Computed values

Cu in Fm-3m (strained along the (110) plane normal, no lateral cell relaxation) was studied in DFT (r2SCAN), where its stored elastic energy at 1.2% elongation equals 1.4 meV/atom, its stored elastic energy at 3% elongation equals 7.7 meV/atom, its stored elastic energy at 6% elongation equals 27.5 meV/atom, its stored elastic energy at 9% elongation equals 56.1 meV/atom and its stored elastic energy at 12% elongation equals 90.5 meV/atom. Within HSE06 on r²SCAN geometries, a Ga atom (bonded to 4 O; 2.82 Å from the defect) at interstitial H (charge -1; as a hydroxyl; nearest metals Zn at 2.5 Å, Ga at 2.5 Å, In at 2.7 Å, Ga at 2.8 Å and Ga at 2.8 Å) in amorphous In-Ga-Zn-O (In:Ga:Zn = 2:2:1) (remark: such values missed their lab check; a learned potential made the glass; metals trap two of the electrons, and in HSE06 such forms are almost never as stable as charge +1) is found to have a ⁷¹Ga quadrupole coupling C_Q (eQV_zz/h) of 21.5 MHz. Within harmonic transition-state theory on RPBE//rev-vdW-DF2, the dissociation of adsorbed CHCCHCHCC into adsorbed CCCHCHCC and H on Mo(111) is found to have a decadic logarithm of the forward rate coefficient in s⁻¹ at 200 °C of 8.4, a decadic logarithm of the forward rate coefficient in s⁻¹ at 300 °C of 9.3, a decadic logarithm of the forward rate coefficient in s⁻¹ at 400 °C of 9.9 and a base-10 logarithm of the per-site reverse rate constant in s⁻¹ at 300 °C and unit coverages of 5.9. Within r²SCAN+rVV10, a Si atom (bonded to O and 3 C) of intact adsorbed SiMe3(OH) on amorphous Al2O3 with 7.2 OH per nm² (coverage 0.90 per nm²) (remark: one small patch, and a learned potential made the glass; the surface is metastable, as it has a lower form) is found to have a length of the Si–O bond of 1.70 Å, a smallest bonded Si–C distance of 1.85 Å, a distance from Si to its farthest bonded C neighbor of 1.86 Å and a vertical offset Δz from the highest non-H atom of the pre-adsorption surface of 1.1 Å. (cyclopentadienyl)tris(dimethylamido)hafnium adsorbed on a full inhibitor layer of methanesulfonic acid (bound by MeSO3H + OH* → CH3SO3* + H2O; 4.2 per nm²) on a-HfO2 slab with 6.7 surface OH per nm² (1.19 nm² supercell) was studied in transition-state theory on rev-vdW-DF2//r²SCAN+rVV10 (remark: not checked against measurements; one patch of a glass that a learned potential made; with estimated vibrations), where its log10 of the first-order rate constant for molecular desorption in s⁻¹ at 150 °C equals 12.4. Within hybrid DFT (HSE06), a Ge vacancy near the interface of SiO2 on relaxed Si0.75Ge0.25(001) (in the Si0.75Ge0.25, 7.9 Å away from interface 1, site bonded to 1 germanium and 3 silicon atoms) (remark: one site in one model; this method missed its lab check) is found to have a U_eff = E(q+1) + E(q−1) − 2E(q) at q = +1 of 0.40 eV and a U_eff = E(q+1) + E(q−1) − 2E(q) at q = 0 of 0.31 eV. Within r²SCAN+rVV10, hydrogen incorporated on the arsenic sublattice in InAs is found to have a dNN(H–In) at q = 0 of 1.80 Å and a displacement of H from the lattice site in charge state 0 of 1.07 Å. Within PBEsol + Boltzmann transport with a constant mean free path, Pd3Pb2Te2 in Pmmn (relaxed using the r2SCAN functional, a the shortest axis and b the longest) (remark: the same calculation in r2SCAN missed its lab check) is found to have a normal Hall coefficient at 295 K (low field along a, negative for n-type conduction) of 2.91 ×10⁻¹⁰ m³/C, an ordinary Hall coefficient for B ∥ b and ωcτ ≪ 1 at 295 K (RH < 0 for electrons) of -5.73 ×10⁻¹⁰ m³/C, a low-field ordinary Hall coefficient RH at 295 K for B ∥ c of -5.86 ×10⁻¹⁰ m³/C and a direction-averaged initial slope dρ_H/dB of the ordinary Hall resistivity at 295 K (negative if electron-like) of -2.89 ×10⁻¹⁰ m³/C. Within DFT (PBEsol), polar orthorhombic Hf0.5Zr0.5O2 (space group Pca2_1) with 6.25% of the cations replaced by Sc and 6.25% by Ta (zero stress, single Hf14Zr14Sc2Ta2O64 SQS cell, homogeneous polarization switching with polar and spacer layers interchanged) (remark: not checked against measurements; another path to the same state is lower) is found to have a polarization switching barrier of 87.5 meV per formula unit. A Hf atom (bonded to 6 O at 2.00 to 2.24 Å; 5.7 Å into the amorphous HfO2 from the interface) in a stack of HfO2 on In2O3 (both amorphous) was studied in PBEsol ΔSCF on HSE06 geometries (remark: atoms' shifts narrowly missed their lab check; one small model of the interface; the frozen core made Hf's shifts 21% too large in test molecules), where its Hf 4f BE shift (reference: mean peak position inside the amorphous HfO2 film) equals 0.12 eV, its Hf 4f XPS shift (initial-state part, referenced to the average peak position inside the amorphous HfO2 film) equals 0.14 eV and its total minus initial-state Hf 4f core-level shift (both relative to the mean line inside the amorphous HfO2) equals -0.02 eV. Within CCSD(T)//ωB97X-D3(BJ), the gas-phase DI channel e⁻ + FeO(OH) → 2e⁻ + Fe(OH)⁺ + O (remark: not checked against measurements; some of this molecule's thresholds have a large triples correction; a ground state's spin is unsure) is found to have a reaction threshold energy from thermochemistry at 0 K of 12.35 eV. the encounter complex of NbCl5 and (CH3)2NNH2 in the gas-phase protolysis yielding Nb(CH3N(CH3)NH)Cl4 and HCl (in the singlet electronic state) was studied in PBE0-D3(BJ)//ωB97X-D3(BJ) (remark: not checked against measurements), where its ΔH_298 with respect to the isolated reactants equals -103.1 kJ/mol. *SiHI → *SiH + *I on C54-TiSi2(111) (Si-terminated) was studied in optB88-vdW//rev-vdW-DF2 (remark: not checked against measurements), where its ΔrE for separately adsorbed species equals -0.02 eV. gaseous AsH(SiH3) (name: hydrido(silyl)arsenic) was studied in ωB97M-V//ωB97X-D3(BJ), where its arsenic 4p content of the orbital containing the added electron in the relaxed negative ion equals 90 %, its hydrogen 1s content of the orbital containing the added electron in the relaxed negative ion equals 6 % and its rms radius of the added electron's orbital at the anion equilibrium geometry equals 1.8 Å. H2 adsorbed on methylated amorphous SiO2 (a model of SiOCH), with 2.8 Si-CH3 and 1.4 OH per nm², carrying the product of O-H* + RuCp2 → O-Ru(C5H5)* + CpH (1.45 nm² supercell) was studied in rev-vdW-DF2//r²SCAN+rVV10 (remark: not checked against measurements; one patch of a glass that a learned potential made; the slab may have a lower form), where its energy change on adsorption of the intact molecule (negative if bound) equals -0.40 eV. Within rev-vdW-DF2, the dissociation of adsorbed CH3C(C)CHC(CH3)CHO into adsorbed CH3C(C)CC(CH3)CHO and H on Ru(10-11) (remark: this method missed its lab check) is found to have a transition-state energy relative to the adsorbed reactant of 0.66 eV. An O atom (neighbours Ga at 1.82 Å (which has 4 O), Zn at 1.91 Å (4 O), In at 2.18 Å (6 O)) in amorphous In-Ga-Zn oxide (In:Ga:Zn = 2:1:1) (defect-free, quenched sample 3, 1 eV broadening, energy scale calibrated to ZnO's measured peak) was studied in r²SCAN with half a core hole (remark: such values missed their lab check; a learned potential made the glass), where its photon energy at which the O K-edge absorption cross section first reaches 0.25 Mb equals 531.86 eV, its O K-edge XAS centroid (528–548 eV) equals 538.76 eV, its location of the 1st of 4 maxima in the O K-edge absorption cross-section equals 533.8 eV, its O K-edge NEXAFS peak energy (2nd peak out of 4) equals 535.4 eV, its O K-edge absorption peak energy (3rd of 4 peaks) equals 538.3 eV and its energy of the 4th of 4 peaks in the oxygen K-edge X-ray absorption spectrum equals 546.1 eV. Within transition-state theory on ωB97M-V, the gas-phase reaction Mo(NMe2)4 + HF → MoF(NMe2)3 + HNMe2 (remark: not checked against measurements; the reactants first form a complex; a lower saddle may have been missed; the barrier from the reactants' complex may be much higher; at the collision or kT/h limit) is found to have a log10(k′/s⁻¹), with k′ the pseudo-first-order rate constant at 100 Pa co-reactant and 200 °C of 6.9. Within r²SCAN+rVV10 on r²SCAN geometries, an extra Sn atom in amorphous SiOₓ with x = 1.5 (mean over cells' lowest sites) (remark: not checked against measurements; the glass is a bond-switching model) is found to have an ε(+2/+1) − Ev of 0.11 eV and an ε(+1/0) − Ev of 1.29 eV. Within HSE06 on r²SCAN geometries, a Ga atom (with a share of the trapped electrons; neighbours O at 1.88, 1.97, 1.98 and 1.99 Å; nearest metal Ga at 2.72 Å; 1.74 Å from the defect) at an O vacancy (charge 0; the missing O was bonded to 1 In and 2 Ga; nearest metals Ga at 1.6 Å, Ga at 1.7 Å, In at 2.2 Å, In at 3.3 Å and Ga at 3.5 Å) in amorphous In-Ga oxide (In:Ga = 1:2) (remark: such values missed their lab check; a learned potential made the glass) is found to have a ⁷¹Ga quadrupole coupling C_Q (eQV_zz/h) of 23.8 MHz and an EFG tensor asymmetry of 0.78. Y-doped wurtzite GaN with Y on 16.7% of cation sites ((0001) film, -1% epitaxial strain, one Ga40Y8N48 SQS supercell) was studied in DFT (r2SCAN) (remark: not checked against measurements), where its a lattice parameter equals 3.259 Å and its unit-cell edge c equals 5.300 Å. Within B2GP-PLYP-D3(BJ)//ωB97X-D3(BJ), the gas-phase dissociative ionization e⁻ + Si(OMe)3(OtBu) → Si(OMe)2(OtBu)⁺ + OCH3 + 2 e⁻ (remark: not checked against measurements) is found to have a reaction threshold energy from thermochemistry at 0 K of 11.04 eV. Within DFT (r2SCAN), N at the Σ5 (001) twist boundary in face-centred cubic Rh (Γ = 1/0.72 atoms/nm²) (remark: only its sign was checked against measurements) is found to have a change in ideal work of separation per segregant atom, Rice-Wang thermodynamic model, segregant at its most favourable site on either fracture surface (negative if embrittling) of -1.52 eV and a change in work of separation per unit area (solute at its most stable site on either fracture surface) of -0.34 J/m². Within HSE06 on r²SCAN+rVV10 geometries, magnesium-doped ZrO2 in the polar Pca2_1 phase, Mg on 3.12% of cation sites with compensating V_O on 1.56% of O sites (film orientation (001), biaxial strain +1%, one Zr31MgO63 SQS, switching path: uniform, polar ↔ spacer layer swap) (remark: not checked against measurements; probably an upper bound) is found to have a polarization switching barrier of 33.8 meV per formula unit. Magnesium incorporated on the gallium sublattice next to hydrogen in an interstitial position in GaN (charge 0, atom: N with 3 Ga at 1.91 to 1.92 Å and 1 Mg at 2.02 Å, 2.0 Å from the defect) was studied in PBEsol ΔSCF on r²SCAN geometries (remark: such values missed their lab check), where its change in nitrogen 1s binding energy from its perfect-crystal value equals -0.59 eV. an isolated Cu⁰–Bi⁰ atom pair (lowest state found, E(AB) − E(A) − E(B)) was studied in scalar-relativistic LDA (remark: not checked against measurements; lacks spin-orbit coupling, which matters here), where its interaction potential at an internuclear distance of 1.1 Å equals 123.3 eV, its interaction potential at an internuclear distance of 1.2 Å equals 76.86 eV, its interaction potential at an internuclear distance of 1.3 Å equals 48.10 eV, its interaction potential at an internuclear distance of 1.4 Å equals 29.55 eV, its interaction potential at an internuclear distance of 1.5 Å equals 17.69 eV and its interaction potential at an internuclear distance of 1.6 Å equals 10.06 eV. A C atom (in C3H9Si; bonded to 3 H and Si; one of 3 alike) of reacted SiHMe3 (split into C3H9Si (on Ir) and H (on Ir)) on clean Ir(111) surface (surface concentration Γ = 0.98 nm⁻²) was studied in RPBE ΔSCF on r²SCAN+rVV10 geometries (remark: its lab check passed, but had no case like this; other products may be lower), where its C 1s core-level binding energy (CLBE, Fermi-level reference, aligned to one measured peak) equals 283.04 eV. The reaction Si-C + H2 → Si-H + H-C of one molecule with one Si-C bond in OSG network (SiCOH) of composition Si32C16O48H32 whose bridging units are 25% CH2 (reactant state with the molecule at one bond selected as typical: 1.87 Å long, 1 O and 3 C on the attacked Si, 2 H and 2 Si on the outgoing C, whose other bonds lie at 109°, 110° and 116° to it) was studied in r²SCAN+rVV10 (remark: the glass is a bond-switching model), where its Bader atomic charge Q of the attacked silicon centre equals 2.92 e, its partial charge (Bader) on the leaving C equals -1.44 e, its Bader charge of the molecule-derived attacking H equals 0.00 e and its atoms-in-molecules (AIM) net charge of the transferred hydrogen equals 0.00 e. Within ωB97M-V//ωB97X-D3(BJ), the exchange reaction SiH(CH3)3(g) + Zn(C2H5)2(g) → Si(CH2CH3)(CH3)3(g) + ZnH(C2H5)(g) (remark: not checked against measurements) is found to have an enthalpy of the singlet transition state relative to the separated reactants at 298 K of 138.7 kJ/mol. Within r²SCAN ΔSCF on r²SCAN+rVV10 geometries, a C atom (bonded to H and 2 C; one of 3 alike) of intact adsorbed MgCp2 on amorphous InGaZnO4 surface with OH at an areal density of 6.9 nm⁻² (surface concentration Γ = 0.86 nm⁻²) (remark: not checked against measurements; one small patch, and a learned potential made the glass; the surface is metastable, as it has a lower form; partly dissociated, with a bond stretched by over 18%; a bond of the surface opens) is found to have a C 1s core-level shift with respect to C bound to H, 2 C and Mg in gas-phase magnesocene of -1.33 eV, an initial-state part of the C 1s shift (relative to C bonded to H, 2 C and Mg in gaseous MgCp2) of -0.05 eV and a final-state (screening) part of the C 1s shift (relative to C bonded to H, 2 C and Mg in gaseous MgCp2) of -1.28 eV. Within r²SCAN+rVV10, atomic Br adsorbed on bare NiAl(110) (coverage 1.08 per nm²) is found to have a distortion energy of the surface on adsorption of 0.13 eV, an adsorbate-surface interaction energy E_int at the adsorbed geometry of -3.22 eV, an adsorption energy contribution from nonlocal vdW correlation of -0.19 eV, a zero-point vibrational energy difference upon adsorption of 0.02 eV and a highest harmonic ν̃ of the adsorbate of 112 cm⁻¹. Within ωB97X-D3(BJ), gaseous GeF2I2⁺ (doublet, cation of: difluorodiiodogermane) is found to have a q_Hirshfeld(Ge) of 0.58 e, a Hirshfeld charge per F atom of -0.15 e, a Hirshfeld charge per I atom of 0.36 e, a Hirshfeld atomic spin population of germanium of 0.01, a Hirshfeld Nα − Nβ for each F atom of 0.00 and a Hirshfeld Nα − Nβ for each I atom of 0.50.